PET-MAD-S 1.6+D3(BJ) (machine-learned potential) run on AgBSe2 (space group I-42d) (remark: without LO-TO splitting) finished: highest-frequency Γ mode without LO–TO splitting = 576 cm-1
DFT-HSE06 run on Pd4Ga3Ge (space group R3) finished: DOS near EF (about ±0.4 eV) = 0.189 states/eV per atom
PET-OMat-S (machine-learned potential) run on CaZnW2O8 (space group I-4) finished: highest phonon frequency at q = 0 for the cell used in the calculation = 837.8 cm-1
DFT-r2SCAN run on (10-10) Ag3Mg3Pd2 surface (space group P-62m), 6.3 Å film finished: surface energy γ = 1.26 J/m^2
DFT-PBEsol run on Ba2MnO4 (space group I4/mmm) (remark: not the ground state) finished: enthalpy of formation = -2.45 eV atom⁻¹
DFT-r2SCAN run on BPd2 (space group Pnnm), P(B), 1 in 8 finished: substitution energy = -0.10 eV
DFT-HSE06 run on (10-10) Cu3La2Si surface (space group P6_3/mmc), 9.5 Å film finished: DOS near EF (about ±0.2 eV) = 0.503 states/eV per atom
DFT-HSE06 run on Ca2Mg4Zn, thin film exposing the (0001) face, about 15 Å thick (on the ordered crystal's own axes), with Ag for the outermost Mg finished: E_vac − EF = 3.91 eV
DFT-HSE06 run on Ba2HfOS3 (space group Immm), (010) surface, 12.4 Å film finished: ionization potential (IP) = 4.73 eV
DFT (LDA) run on (001) Al5V4 surface (space group I4/mmm), 3.5 Å film finished: DOS near EF (about ±0.2 eV) = 1.179 states/eV per atom
DFT-PBEsol run on geikielite (MgO3Ti) (space group R-3), Be(Mg), 1 in 8 finished: substitution energy = 1.23 eV
mBEEF run on AlO3Sn (space group P-31m), Cd(Al), 1 in 6 (remark: doubtful: it includes the strain energy of another functional's geometry) finished: substitution energy = 8.35 eV
r2SCAN+D3(BJ) run on NbS8Sn3 (space group P3m1), Br(S) (site 3 of 8), 1 in 24 finished: DOS near EF (about ±0.4 eV) = 0.278 states/eV per atom
DFT-HSE06 run on Nb3Ru (space group Cmcm), (001) surface, 4.5 Å film finished: DOS near EF (about ±0.2 eV) = 0.696 states/eV per atom
optB88-vdW run on Ge6TaTi2 (space group C222) finished: DOS near EF (about ±0.4 eV) = 0.361 states/eV per atom
HISS run on Al2B2Fe2Pd (space group Cmmm), Va(B)^×, 35-atom cell finished: DOS near EF (about ±0.4 eV) = 0.182 states/eV per atom, spin polarization near the Fermi level = 7.31 %, maximum local spin moment = 2.124 μ_B
vdW-DF2 run on (101) Al5CuRu4 surface (space group P4/m), 11.0 Å film finished: DOS near EF (about ±0.2 eV) = 0.434 states/eV per atom
DFT-r2SCAN run on Hf2N8Ti5Zr (space group R3m), W(Ti) (site 5 of 5), 6.67% W finished: DOS near EF (about ±0.4 eV) = 0.378 states/eV per atom
DFT-HSE06 run on O6Pb2SnZr (space group R3) finished: density = 8.514 g/cm3, mean nearest-neighbour (NN) spacing = 2.130 Å, length of lattice vector a = 5.815 Å, c-axis lattice parameter = 14.39 Å, mean Sn–neighbor distance (6 nearest neighbors) = 2.068 Å, mean Zr–neighbor distance (6 nearest neighbors) = 2.096 Å
DFT (LDA) run on FeSb2 (space group Pnnm), (001) surface, 7.8 Å film (remark: doubtful) finished: surface energy γ = 1.37 J/m^2
DFT-r2SCAN run on TaWCN (space group P-6m2), neutral N vacancy, 32-atom cell finished: mean radial displacement of the defect's first coordination shell (positive outward) = 0.004 Å, maximum displacement of a host atom from its unrelaxed position = 0.044 Å
DFT-r2SCAN run on Pd2SbZr (space group P6_3/mmc) finished: enthalpy of formation = -0.73 eV atom⁻¹
mTASK run on ilmenite-type ZnSnO3 (space group R-3), Sc substituting for Sn, 25% Sc finished: cell spin magnetic moment = 1.001 μ_B, maximum local spin moment = 0.116 μ_B
DFT-HSE06 run on (001) CaInMg surface (space group P4/nmm), 16.4 Å film (remark: doubtful: it includes the strain energy of another functional's geometry) finished: surface energy γ = 0.51 J/m^2